rev-vdW-DF2//r²SCAN+rVV10 run on TiN(111) capped by 1 ML O in the next-layer N positions, with one in three O bearing H, RuO4 adsorbed, 0.93 nm² cell (remark: not checked against measurements; includes a rearrangement of the surface) finished: adsorption energy of the intact molecule, negative when bound = -2.76 eV
r²SCAN+rVV10 run on bare ruthenium(0001), HCOOH adsorbed, 1.01 nm² cell finished: adsorption energy of the intact molecule, negative when bound = -1.01 eV
optB88-vdW//r²SCAN+rVV10 run on β-Si3N4(0001) surface with OH and NH densities of 6.0 and 6.0 nm⁻², respectively, dicarbonyl(methylcyclopentadienyl)(nitrosyl)molybdenum adsorbed, 1.50 nm² cell (remark: not checked against measurements; the slab has a lower form) finished: adsorption energy of the intact molecule, negative when bound = -0.90 eV
rev-vdW-DF2//r²SCAN+rVV10 run on bare tungsten(110), MoOCl4 adsorbed on a full inhibitor layer of butanal (bound by butanal → C4H7O* + ½ H2; 4.0 per nm²), less one molecule per cell,, 1.48 nm² cell (remark: not checked against measurements) finished: adsorption energy of the intact molecule, negative when bound = -3.23 eV